Computed values

formula  case  method  remark  vertical +1 → 0 transition level above the valence band maximum of monolayer WSe2 [eV]  structural relaxation energy after vertical charging, q = +1 to q = 0 [eV]  vertical 0 → +1 transition level above the valence band maximum of monolayer WSe2 [eV]  structural relaxation energy after vertical charging, q = 0 to q = +1 [eV]  total mass-weighted displacement, +1/0 [amu^½ Å]
W on Hf's site near the interface of amorphous HfO2 on monolayer WSe2  3.4 Å into the amorphous HfO2 from interface 1, at a site bonded to 6 O  HSE06+D3(BJ)  one site in one model; this method missed its lab check; includes rebonding  2.10  0.84  0.24  1.02  6.1